{"compound": "amorphous InGaZnO4 (cooled at 270 K/ps)", "system": "Zn atom (neighbours O at 1.91, 1.97, 1.98, 2.16 and 2.47 Å; nearest metal In at 2.99 Å), defect-free, quenched sample 1", "method": "r²SCAN", "remark": "not checked against measurements; a learned potential made the glass", "Zn 1s XPS binding energy shift (initial-state approximation) referenced to the mean of all Zn sites in the defect-free film [eV]": 0.27}